Simulation summary

Within SCAN+rVV10, YTiPt2 [P4/mmm] is found to have a mean density of states in a window of roughly ±0.2 eV centred on EF of 0.656 states/eV per atom and an average electron speed at the Fermi level of 4.396 10⁵ m/s.
Rb3ErV2O8 [P-3m1] (-1.2% biaxial strain in the (11-20) plane) was studied in r²SCAN (remark: not the ground state), where its largest local spin magnetic moment μ_spin equals 2.927 Bohr magnetons.
Within RS-DDH, Sr2Zr3O8 [C2/m] (at 12 GPa) is found to have a calculated energy band gap of 6.5 eV.
Within LDA, CuSbTe [Pmn21] is found to have a mean density of states in a window of roughly ±0.2 eV centred on EF of 0.382 states/eV per atom.
ordered WTe0.75Se1.25 [Cm] was studied in PET-MAD-S 1.6+D3(BJ) (machine-learned potential), where its lowest optical phonon frequency at Γ (imaginary shown as negative) equals 15.00 cm⁻¹.
Within r²SCAN, Zn2ScAl3O8 [Cm] is found to have an average Sc-site bond length (6 nearest neighbors) of 2.136 Å.
Within HSE06+D3(BJ), C4H5BrN2O [P-1] is found to have a calculated energy band gap of 5.1 eV.
Within rVV10, TaCoSe5 [Cmcm] (under uniaxial strain of +2.25% in the [100] direction) is found to have an atomic volume of 22 Å3/atom.